Task: estimate the MACE-MPA-0+D3(BJ) (machine-learned potential) result for germanium tetrafluoride (I-43m) (pressurized to 6 GPa) (remark: without LO-TO splitting).
Answer: highest zone-center phonon 693 cm-1

Q: What does PET-OMAD-S (machine-learned potential) give for Ta3HfP4 (Pm-3m)?
A: The lowest optical phonon at the zone centre (negative if imaginary) is -151.6 cm⁻¹.

Task: estimate the DFT (PBEsol) result for AlGaS2Se (Cm) (uniaxial strain ε = +1.2% along [010]).
Answer: volume 22.6 Å³/atom

Task: estimate the hybrid DFT (HSE06) result for Nb2Cd3O8 (C2/m).
Answer: computed smallest direct gap 4.845 eV